DFT results

bare Ru(0001), F atom (bonded to Ta, and to Ru of the surface; one of 3 alike) of intact adsorbed TaF5, coverage 0.99 per nm² | PBEsol ΔSCF on r²SCAN+rVV10 geometries (remark: not checked against measurements) | chemical shift ΔE_b of the F 1s photoelectron line against TaF5 vapour (F on Ta, 1.88 Å from its non-hydrogen neighbour) once the substrate's work function before adsorption is added -2.93 eV
α-cristobalite SiO2(101) with 4.9 single silanols per nm², F atom (bonded to Ge; accepting an H bond from O; one of 3 alike) of intact adsorbed GeF4, coverage 0.61 per nm² | r²SCAN ΔSCF on r²SCAN+rVV10 geometries (remark: not checked against measurements; at best metastable, as a reacted form is lower) | F 1s BE shift (reference: F attached to Ge in GeF4 vapor) -1.70 eV | F 1s binding-energy shift excluding final-state relaxation, relative to F bound to Ge in gaseous GeF4 -0.63 eV | screening term in ΔE_B(F 1s) relative to Ge-bound F in GeF4(g) -1.07 eV
Si(111), with one H on each top Si atom, F atom (bonded to Si of the surface; one of 2 alike) of reacted ClF3 (split into ClF (with no bond to the surface) and 2 × F (on Si)), coverage 0.87 per nm² | PBEsol ΔSCF on r²SCAN+rVV10 geometries (remark: not checked against measurements; other products may be lower) | F 1s core-electron binding energy (CEBE) shift referenced to the mean CEBE of the inequivalent F atoms attached to Cl in an isolated ClF3 molecule -3.12 eV
bare NiAl(110) surface, F atom (in CF2; bonded to C; one of 2 alike) of reacted CF3 (split into CF2 (on Ni) and F (on Al)), surface coverage 1.08 nm⁻² | PBEsol ΔSCF on r²SCAN+rVV10 geometries (remark: not checked against measurements; other products may be lower) | F 1s binding energy plus the adsorbate-free surface's work function minus the 1s binding energy of F bonded to H in gaseous HF -2.58 eV
InGaZnO4 [P2/m], Li_Zn-F_O complex, Ga and Zn ordered in rows, charge 0, on the O site with 1 Zn at 1.98 Å and 3 In at 2.15 to 2.17 Å, atom: F with 1 Li at 2.10 Å and 3 In at 2.27 to 2.29 Å, part of the defect | r²SCAN ΔSCF (remark: such values missed their lab check, which had only other elements) | F 1s XPS chemical shift vs. F on the O site (q = +1) -0.56 eV | initial-state term of ΔE_B(F 1s) (reference: F on the O site, defect charge +1) -0.65 eV | final-state contribution to the F 1s core-level shift relative to F on the O site in charge state +1 0.09 eV
bare α-Al2O3(0001), F atom (bonded to C; one of 3 alike) of intact adsorbed CF4, coverage 0.73 per nm² | HSE06 ΔSCF on r²SCAN+rVV10 geometries (remark: not checked against measurements) | F 1s BE shift (reference: F attached to C in CF4 vapor) -0.08 eV
pristine molybdenum (110) substrate, F atom (in CF; bonded to C) of reacted CF2 (split into CF (on Mo) and F (on Mo)), surface coverage 0.89 nm⁻² | RPBE ΔSCF on r²SCAN+rVV10 geometries (remark: not checked against measurements; other products may be lower) | F 1s binding energy plus the adsorbate-free surface's work function minus the 1s binding energy of F bonded to C in gaseous CF2 -5.70 eV
hydroxylated monoclinic HfO2(-111), with 2.3 terminal OH and 2.3 bridging OH per nm², F atom (bonded to N; one of 3 alike) of intact adsorbed NF3, coverage 0.76 per nm² | r²SCAN ΔSCF on r²SCAN+rVV10 geometries (remark: not checked against measurements; at best metastable, as a reacted form is lower; less sure, as electrons probably drifted into a level that the hole pulls down) | F 1s BE shift (reference: F attached to N in NF3 vapor) -1.26 eV | screening term in ΔE_B(F 1s) relative to N-bound F in NF3(g) -1.80 eV
bare CoSi2(111), ending in a Si-Co-Si trilayer, F atom (bonded to Si of the surface; one of 3 alike) of reacted NF3 (split into N (on Co and Si) and 3 × F (on Si)), coverage 0.91 per nm² | PBEsol ΔSCF on r²SCAN+rVV10 geometries (remark: not checked against measurements; other products may be lower) | F 1s binding energy plus the adsorbate-free surface's work function minus the 1s binding energy of F bonded to N in gaseous NF3 -4.72 eV
pristine tungsten (110) substrate, F atom (bonded to 3 W of the surface) of reacted MoF6 (split into F4Mo (on W) and 2 × F (on W)), surface coverage 0.88 nm⁻² | PBEsol ΔSCF on r²SCAN+rVV10 geometries (remark: not checked against measurements; other products may be lower) | F 1s binding energy plus the adsorbate-free surface's work function minus the 1s binding energy of F bonded to Mo in gaseous MoF6 -3.25 eV
B4 ZnO, Na_Zn-F_O complex, charge 0, atom: F with 3 Zn at 2.10 to 2.13 Å and 1 Na at 2.19 Å, part of the defect | PBEsol ΔSCF on r²SCAN geometries (remark: such values missed their lab check, which had only other elements) | F 1s XPS chemical shift vs. F on the O site (q = +1) -0.37 eV
clean C54 TiSi2(001) surface, F atom (bonded to Si and Ti of the surface; one of 2 alike) of reacted octafluorocyclobutane (split into F (on Ti), C4F5 (on Ti) and 2 × F (on Si and Ti)), surface coverage 0.64 nm⁻² | r²SCAN ΔSCF on r²SCAN+rVV10 geometries (remark: not checked against measurements; the thin slab distorts; the surface is metastable, as it has a lower form; other products may be lower) | F 1s binding energy plus the adsorbate-free surface's work function minus the 1s binding energy of F bonded to C in gaseous C4F8 -5.77 eV | F 1s binding-energy shift excluding final-state relaxation, relative to F bound to C in gaseous C4F8 and aligned to the vacuum level by adding the adsorbate-free work function -2.20 eV | final-state effect on the F 1s core-electron binding energy shift from F bonded to C in gaseous C4F8, with energy scales aligned by adding the adsorbate-free surface's work function -3.57 eV
clean (100) facet of the cubic polymorph of TaN (distorted structure), F atom (in F6Mo; bonded to Mo; one of 2 alike) of reacted MoF6 (split into F5Mo (on N and Ta) and F (on Ta)), surface coverage 0.65 nm⁻² | r²SCAN ΔSCF on r²SCAN+rVV10 geometries (remark: not checked against measurements; the thin slab distorts; the surface is metastable, as it has a lower form; the slab is probably too thin, so it may be 0.4 eV off; other products may be lower) | F 1s binding energy plus the adsorbate-free surface's work function minus the 1s binding energy of F bonded to Mo in gaseous MoF6 -6.44 eV | F 1s binding-energy shift excluding final-state relaxation, relative to F bound to Mo in gaseous MoF6 and aligned to the vacuum level by adding the adsorbate-free work function -4.11 eV | final-state effect on the F 1s core-electron binding energy shift from F bonded to Mo in gaseous MoF6, with energy scales aligned by adding the adsorbate-free surface's work function -2.33 eV
bare RuAl(110) surface, F atom (in C2H6FSi; bonded to Si, and to Ru of the surface) of reacted SiMe3F (split into C2H6FSi (on Ru) and CH3 (on Ru)), surface coverage 1.00 nm⁻² | PBEsol ΔSCF on r²SCAN+rVV10 geometries (remark: not checked against measurements; other products may be lower) | core-level F 1s binding-energy shift (relative to F bonded to Si in gaseous SiMe3F, after adding the adsorbate-free surface's work function) -1.91 eV
HfZrO4 [Pc], Vac_O-F_O complex, polar orthorhombic phase, Hf and Zr in alternate (001) planes, charge +1, on the O site with 2 Hf at 2.12 to 2.24 Å and 2 Zr at 2.15 to 2.26 Å and the O site with 2 Hf at 2.04 to 2.13 Å and 1 Zr at 2.17 Å, atom: F with 2 Hf at 2.15 to 2.28 Å, 1 Zr at 2.31 Å and 5 O at 2.49 to 2.71 Å, part of the defect | r²SCAN ΔSCF (remark: such values missed their lab check, which had only other elements) | F 1s XPS chemical shift vs. F on the O site (q = +1) -0.07 eV | initial-state term of ΔE_B(F 1s) (reference: F on the O site, defect charge +1) -0.06 eV | final-state contribution to the F 1s core-level shift relative to F on the O site in charge state +1 -0.01 eV
hydroxylated monoclinic ZrO2(-111), with 4.5 bridging OH per nm², F atom (bonded to Zr of the surface; accepting an H bond from O) of reacted HF (split into F (on Zr) and H (on O)), coverage 0.75 per nm² | HSE06 ΔSCF on r²SCAN+rVV10 geometries (remark: not checked against measurements; other products may be lower) | F 1s BE shift (reference: F attached to H in HF vapor) -5.55 eV